## Ti2GaN (P63/mmc), r2SCAN structure
r2SCAN with spin–orbit coupling results
areal ballistic conductance for transport normal to the (0001) plane: 0.466 ×10¹⁵ S/m²
areal ballistic conductance for transport normal to the (101̄0) plane: 0.450 ×10¹⁵ S/m²
areal ballistic conductance for transport normal to the (112̄0) plane: 0.446 ×10¹⁵ S/m²
areal ballistic conductance for transport normal to the (101̄1) plane: 0.467 ×10¹⁵ S/m²

## ε-TiH2 (I4/mmm), r2SCAN structure
LAK results
areal ballistic conductance for transport normal to the (001) plane: 0.505 ×10¹⁵ S/m²
areal ballistic conductance for transport normal to the (100) plane: 0.486 ×10¹⁵ S/m²
areal ballistic conductance for transport normal to the (110) plane: 0.463 ×10¹⁵ S/m²
areal ballistic conductance for transport normal to the (101) plane: 0.492 ×10¹⁵ S/m²
areal ballistic conductance for transport normal to the (111) plane: 0.483 ×10¹⁵ S/m²

## CrB-type yttrium monosilicide (Cmcm, orthorhombic), r2SCAN structure, axes c < a < b
HSE06 results
areal ballistic conductance for transport normal to the (111) plane: 0.519 ×10¹⁵ S/m²

## LiAu₃Sn₄ (P6₃mc, hexagonal), r2SCAN structure
LAK results
areal ballistic conductance for transport normal to the (0001) plane: 0.232 ×10¹⁵ S/m²
areal ballistic conductance for transport normal to the (101̄0) plane: 0.418 ×10¹⁵ S/m²
areal ballistic conductance for transport normal to the (112̄0) plane: 0.422 ×10¹⁵ S/m²
areal ballistic conductance for transport normal to the (101̄1) plane: 0.418 ×10¹⁵ S/m²

## LaAuAl (Pnma), r2SCAN structure, axes b < c < a
r²SCAN results
areal ballistic conductance for transport normal to the (001) plane: 0.365 ×10¹⁵ S/m²
areal ballistic conductance for transport normal to the (100) plane: 0.426 ×10¹⁵ S/m²
areal ballistic conductance for transport normal to the (010) plane: 0.433 ×10¹⁵ S/m²
areal ballistic conductance for transport normal to the (110) plane: 0.428 ×10¹⁵ S/m²
areal ballistic conductance for transport normal to the (101) plane: 0.413 ×10¹⁵ S/m²
areal ballistic conductance for transport normal to the (011) plane: 0.412 ×10¹⁵ S/m²

## Rh (rhodium)
r2SCAN (VASP) results
remark: not checked against measurements
areal ballistic conductance for transport normal to the (001) plane: 2.35 ×10¹⁵ S/m²
areal ballistic conductance for transport normal to the (110) plane: 2.30 ×10¹⁵ S/m²
areal ballistic conductance for transport normal to the (111) plane: 2.19 ×10¹⁵ S/m²
mean ballistic G/A, averaged over all planes: 2.30 ×10¹⁵ S/m²

## TaNiP₂ (Pnma, orthorhombic), r2SCAN structure, axes b < a < c
HSE06 results
areal ballistic conductance for transport normal to the (001) plane: 0.238 ×10¹⁵ S/m²
areal ballistic conductance for transport normal to the (100) plane: 0.326 ×10¹⁵ S/m²
areal ballistic conductance for transport normal to the (010) plane: 0.296 ×10¹⁵ S/m²
areal ballistic conductance for transport normal to the (110) plane: 0.309 ×10¹⁵ S/m²
areal ballistic conductance for transport normal to the (101) plane: 0.321 ×10¹⁵ S/m²
areal ballistic conductance for transport normal to the (011) plane: 0.295 ×10¹⁵ S/m²

## Li₂AuGe (F4̄3m, cubic), r2SCAN structure
r2SCAN with spin–orbit coupling results
areal ballistic conductance for transport normal to the (001) plane: 0.651 ×10¹⁵ S/m²
areal ballistic conductance for transport normal to the (110) plane: 0.659 ×10¹⁵ S/m²
areal ballistic conductance for transport normal to the (111) plane: 0.677 ×10¹⁵ S/m²

## C49 titanium disilicide (Cmcm, orthorhombic)
GGA-PBEsol results
remark: not checked against measurements
areal ballistic conductance for transport normal to the (001) plane: 0.402 ×10¹⁵ S/m²
areal ballistic conductance for transport normal to the (100) plane: 0.397 ×10¹⁵ S/m²
areal ballistic conductance for transport normal to the (010) plane: 0.233 ×10¹⁵ S/m²
areal ballistic conductance for transport normal to the (110) plane: 0.390 ×10¹⁵ S/m²
areal ballistic conductance for transport normal to the (101) plane: 0.406 ×10¹⁵ S/m²
areal ballistic conductance for transport normal to the (011) plane: 0.394 ×10¹⁵ S/m²

## CaPd₂P₂ (I4/mmm, tetragonal)
r²SCAN results
remark: not checked against measurements
areal ballistic conductance for transport normal to the (001) plane: 0.661 ×10¹⁵ S/m²
areal ballistic conductance for transport normal to the (100) plane: 0.486 ×10¹⁵ S/m²
areal ballistic conductance for transport normal to the (110) plane: 0.501 ×10¹⁵ S/m²
areal ballistic conductance for transport normal to the (101) plane: 0.534 ×10¹⁵ S/m²
areal ballistic conductance for transport normal to the (111) plane: 0.515 ×10¹⁵ S/m²
mean ballistic G/A, averaged over all planes: 0.567 ×10¹⁵ S/m²

## LiSr₂Ge₃ (Pnnm, orthorhombic), r2SCAN structure, axes c < a < b
LAK results
areal ballistic conductance for transport normal to the (001) plane: 0.264 ×10¹⁵ S/m²
areal ballistic conductance for transport normal to the (100) plane: 0.107 ×10¹⁵ S/m²
areal ballistic conductance for transport normal to the (010) plane: 0.0264 ×10¹⁵ S/m²
areal ballistic conductance for transport normal to the (110) plane: 0.0798 ×10¹⁵ S/m²
areal ballistic conductance for transport normal to the (101) plane: 0.249 ×10¹⁵ S/m²
areal ballistic conductance for transport normal to the (011) plane: 0.246 ×10¹⁵ S/m²

## Ta₅Ge₃ (I4/mcm, tetragonal), r2SCAN structure
r2SCAN with spin–orbit coupling results
areal ballistic conductance for transport normal to the (001) plane: 0.236 ×10¹⁵ S/m²
areal ballistic conductance for transport normal to the (100) plane: 0.157 ×10¹⁵ S/m²
areal ballistic conductance for transport normal to the (110) plane: 0.158 ×10¹⁵ S/m²
areal ballistic conductance for transport normal to the (101) plane: 0.221 ×10¹⁵ S/m²
areal ballistic conductance for transport normal to the (111) plane: 0.210 ×10¹⁵ S/m²

## B19 MoPt
r2SCAN (VASP) results
remark: not checked against measurements
areal ballistic conductance for transport normal to the (111) plane: 0.838 ×10¹⁵ S/m²
mean ballistic G/A, averaged over all planes: 0.750 ×10¹⁵ S/m²

## IrCuAl₂ (Cmme, orthorhombic), r2SCAN structure, axes a < c < b
LAK results
areal ballistic conductance for transport normal to the (001) plane: 0.0555 ×10¹⁵ S/m²
areal ballistic conductance for transport normal to the (100) plane: 0.103 ×10¹⁵ S/m²
areal ballistic conductance for transport normal to the (010) plane: 0.0915 ×10¹⁵ S/m²
areal ballistic conductance for transport normal to the (110) plane: 0.107 ×10¹⁵ S/m²
areal ballistic conductance for transport normal to the (101) plane: 0.0963 ×10¹⁵ S/m²
areal ballistic conductance for transport normal to the (011) plane: 0.0712 ×10¹⁵ S/m²

## TaMo₂B₂ (P4/mbm, tetragonal), r2SCAN structure
r²SCAN results
areal ballistic conductance for transport normal to the (001) plane: 0.698 ×10¹⁵ S/m²
areal ballistic conductance for transport normal to the (100) plane: 0.747 ×10¹⁵ S/m²
areal ballistic conductance for transport normal to the (110) plane: 0.711 ×10¹⁵ S/m²
areal ballistic conductance for transport normal to the (101) plane: 0.717 ×10¹⁵ S/m²
areal ballistic conductance for transport normal to the (111) plane: 0.728 ×10¹⁵ S/m²

## YMgZn (P-62m), r2SCAN structure
r²SCAN results
areal ballistic conductance for transport normal to the (0001) plane: 0.623 ×10¹⁵ S/m²
areal ballistic conductance for transport normal to the (101̄0) plane: 0.316 ×10¹⁵ S/m²
areal ballistic conductance for transport normal to the (112̄0) plane: 0.318 ×10¹⁵ S/m²
areal ballistic conductance for transport normal to the (101̄1) plane: 0.580 ×10¹⁵ S/m²